{"formula": "tetragonal intermetallic ZrPdGa5", "sg": "P4/mmm", "xc": "r²SCAN", "electrons per atom (filled shells, Zr 4d)": 3.3, "band centre from the Fermi level (filled shells, Zr 4d) [eV]": -3.00, "electrons per atom (filled shells, Pd 4d)": 9.2, "band centre from the Fermi level (filled shells, Pd 4d) [eV]": -4.65, "electrons per atom (filled shells, Ga 4s)": 1.1, "band centre from the Fermi level (filled shells, Ga 4s) [eV]": -7.00}
{"formula": "tetragonal AcOI", "sg": "P4/nmm", "xc": "r²SCAN+rVV10", "electrons per atom (filled shells, Ac 6d)": 1.3, "band centre from the valence band top (filled shells, Ac 6d) [eV]": -2.15, "electrons per atom (filled shells, Ac 5f)": 0.5, "band centre from the valence band top (filled shells, Ac 5f) [eV]": -1.59, "electrons per atom (filled shells, O 2p)": 4.6, "band centre from the valence band top (filled shells, O 2p) [eV]": -1.77}